At the HSE06 on r²SCAN geometries level, an H atom (neighbours In at 1.83 Å (which has 4 O), In at 1.94 Å (4 O); nearest O at 2.66 and 2.75 Å) at an O vacancy holding one H (charge +1; as H on metal; the missing O was bonded to 3 In; nearest metals In at 2.0 Å, In at 2.3 Å, In at 2.4 Å, In at 3.1 Å and In at 3.6 Å) in amorphous phase of In-Ga-Zn-O with 10:1:1 cation stoichiometry (remark: such values missed their lab check, which had only other elements; a learned potential made the glass) shows a ²H quadrupole coupling C_Q (eQV_zz/h) of 0.065 MHz and a quadrupole asymmetry parameter η of 0.32.
According to LAK on r²SCAN geometries, an H atom (neighbours Zn at 1.61 Å (which has 3 O), In at 2.06 Å (4 O); nearest O at 2.35 and 2.45 Å) at interstitial H (charge -1; as H on metal; nearest metals Zn at 1.6 Å, In at 2.1 Å, Ga at 2.4 Å, Ga at 3.1 Å and Ga at 3.2 Å) in amorphous In-Ga-Zn oxide (In:Ga:Zn = 1:3:2) (remark: such values missed their lab check, which had only other elements; a learned potential made the glass; usually not the lowest form at this charge; includes a lasting rearrangement of the glass) has a ²H quadrupole coupling C_Q (eQV_zz/h) of 0.059 MHz and a quadrupole asymmetry parameter η of 0.54.
At the r2SCAN level, an H atom (of a hydroxyl; nearest O at 0.974 and 2.93 Å; its O has Zn at 2.23 Å (which has 4 O), Zn at 2.28 Å (5 O), In at 2.35 Å (6 O), In at 2.44 Å (6 O)) at interstitial H (charge -1; as a hydroxyl; nearest metals Zn at 2.5 Å, Zn at 2.6 Å, In at 2.7 Å, In at 2.9 Å and Zn at 2.9 Å) in amorphous In-Ga-Zn oxide (In:Ga:Zn = 2:1:3) (remark: such values missed their lab check, which had only other elements; a learned potential made the glass; it may ionize in a larger cell; metals trap two of the electrons, and in HSE06 such forms are almost never as stable as charge +1) shows a ²H quadrupole coupling C_Q (eQV_zz/h) of 0.283 MHz and a quadrupole asymmetry parameter η of 0.02.
According to HSE06 on r²SCAN geometries, an H atom (of a hydroxyl; nearest O at 0.989 and 1.69 Å; its O has Zn at 2.02 Å (which has 5 O), Zn at 2.14 Å (4 O), In at 2.40 Å (6 O)) at interstitial H (charge -1; as a hydroxyl; nearest metals Zn at 2.4 Å, Zn at 2.4 Å, Zn at 2.5 Å, In at 2.7 Å and Ga at 2.8 Å) in amorphous InGaZnO4 (remark: such values missed their lab check, which had only other elements; a learned potential made the glass; metals trap two of the electrons, and in HSE06 such forms are almost never as stable as charge +1; includes a lasting rearrangement of the glass) has a ²H quadrupole coupling C_Q (eQV_zz/h) of 0.219 MHz and a quadrupole asymmetry parameter η of 0.04.
At the LAK on r²SCAN geometries level, an H atom (neighbours Zn at 1.71 Å (which has 5 O), Zn at 1.72 Å (4 O); nearest O at 2.33 and 2.62 Å) at interstitial H (charge -1; as H on metal; nearest metals Zn at 1.7 Å, Zn at 1.7 Å, In at 2.6 Å, Zn at 2.8 Å and Zn at 3.0 Å) in amorphous ternary oxide containing indium and zinc in a mole ratio of 1 to 3 (remark: such values missed their lab check, which had only other elements; a learned potential made the glass; usually not the lowest form at this charge; includes a lasting rearrangement of the glass) shows a ²H quadrupole coupling C_Q (eQV_zz/h) of 0.064 MHz and a quadrupole asymmetry parameter η of 0.27.
At the HSE06 on r²SCAN geometries level, an H atom (neighbours Zn at 1.63 Å (which has 3 O), In at 1.90 Å (5 O); nearest O at 2.58 and 2.66 Å) at an O vacancy holding two H (charge 0; as two H on metals; the missing O was bonded to 1 In, 1 Ga and 2 Zn; nearest metals Zn at 1.9 Å, Ga at 1.9 Å, Zn at 2.2 Å, In at 2.8 Å and Ga at 3.4 Å) in amorphous phase of In-Ga-Zn-O with 3:1:2 cation stoichiometry (remark: such values missed their lab check, which had only other elements; a learned potential made the glass) shows a ²H quadrupole coupling C_Q (eQV_zz/h) of 0.091 MHz and a quadrupole asymmetry parameter η of 0.04.
At the LAK on r²SCAN geometries level, an H atom (of a hydroxyl; nearest O at 0.987 and 1.84 Å; its O has In at 2.27 Å (which has 6 O), In at 2.27 Å (5 O), In at 2.40 Å (5 O)) at an O vacancy holding two H (charge +2; as one H on metal and a hydroxyl; the missing O was bonded to 3 In; nearest metals In at 1.9 Å, In at 2.1 Å, In at 2.3 Å, In at 3.1 Å and Ga at 3.3 Å) in amorphous phase of In-Ga-Zn-O with 2:1:1 cation stoichiometry (remark: such values missed their lab check, which had only other elements; a learned potential made the glass) shows a ²H quadrupole coupling C_Q (eQV_zz/h) of 0.225 MHz and a quadrupole asymmetry parameter η of 0.08.
At the LAK on r²SCAN geometries level, an H atom (of a hydroxyl; nearest O at 0.985 and 1.81 Å; its O has In at 2.11 Å (which has 5 O), Zn at 2.12 Å (4 O), Zn at 2.42 Å (5 O)) at interstitial H (charge -1; as a hydroxyl; nearest metals Zn at 2.3 Å, Ga at 2.5 Å, In at 2.5 Å, Zn at 2.7 Å and Ga at 2.8 Å) in amorphous phase of In-Ga-Zn-O with 4:1:1 cation stoichiometry (remark: such values missed their lab check, which had only other elements; a learned potential made the glass; it may ionize in a larger cell; metals trap two of the electrons, and in HSE06 such forms are almost never as stable as charge +1) shows a ²H quadrupole coupling C_Q (eQV_zz/h) of 0.227 MHz and a quadrupole asymmetry parameter η of 0.06.
According to HSE06 on r²SCAN geometries, an H atom (of a hydroxyl; nearest O at 0.992 and 1.65 Å; its O has In at 2.17 Å (which has 5 O), In at 2.30 Å (6 O), In at 2.52 Å (6 O)) at interstitial H (charge -1; as a hydroxyl; nearest metals In at 2.6 Å, Ga at 2.7 Å, In at 2.8 Å, In at 2.9 Å and In at 2.9 Å) in amorphous phase of In-Ga-Zn-O with 2:2:1 cation stoichiometry (remark: such values missed their lab check, which had only other elements; a learned potential made the glass; the structure isn't a minimum in HSE06; metals trap two of the electrons, and in HSE06 such forms are almost never as stable as charge +1; includes a lasting rearrangement of the glass) has a ²H quadrupole coupling C_Q (eQV_zz/h) of 0.208 MHz and a quadrupole asymmetry parameter η of 0.04.
At the r2SCAN level, an H atom (of a hydroxyl; nearest O at 0.979 and 1.92 Å; its O has Zn at 1.94 Å (which has 4 O), Zn at 2.07 Å (3 O), Ga at 2.34 Å (5 O)) at interstitial H (charge -1; as a hydroxyl; nearest metals Zn at 2.4 Å, Zn at 2.5 Å, Ga at 2.8 Å, Ga at 2.9 Å and Zn at 2.9 Å) in amorphous In-Ga-Zn oxide (In:Ga:Zn = 1:3:6) (remark: such values missed their lab check, which had only other elements; a learned potential made the glass; it may ionize in a larger cell; metals trap two of the electrons, and in HSE06 such forms are almost never as stable as charge +1) shows a ²H quadrupole coupling C_Q (eQV_zz/h) of 0.254 MHz and a quadrupole asymmetry parameter η of 0.05.
At the r2SCAN level, an H atom (of a hydroxyl; nearest O at 0.999 and 1.59 Å; its O has Ga at 1.85 Å (which has 4 O), In at 2.13 Å (5 O)) at interstitial H (charge -1; as a hydroxyl; nearest metals Ga at 2.5 Å, Ga at 2.6 Å, Ga at 2.6 Å, In at 2.7 Å and Ga at 3.4 Å) in amorphous phase of In-Ga-Zn-O with 1:2:1 cation stoichiometry (remark: such values missed their lab check, which had only other elements; a learned potential made the glass; metals trap two of the electrons, and in HSE06 such forms are almost never as stable as charge +1; includes a lasting rearrangement of the glass) shows a ²H quadrupole coupling C_Q (eQV_zz/h) of 0.190 MHz and a quadrupole asymmetry parameter η of 0.09.
According to HSE06 on r²SCAN geometries, an H atom (of a hydroxyl; nearest O at 1.004 and 1.61 Å; its O has Ga at 1.89 Å (which has 5 O), Ga at 1.90 Å (5 O)) at interstitial H (charge +1; as a hydroxyl; nearest metals Zn at 2.4 Å, Ga at 2.6 Å, Ga at 2.6 Å, Zn at 2.8 Å and Zn at 2.8 Å) in amorphous Ga-Zn oxide (Ga:Zn = 5:1) (remark: such values missed their lab check, which had only other elements; a learned potential made the glass) has a ²H quadrupole coupling C_Q (eQV_zz/h) of 0.178 MHz and a quadrupole asymmetry parameter η of 0.11.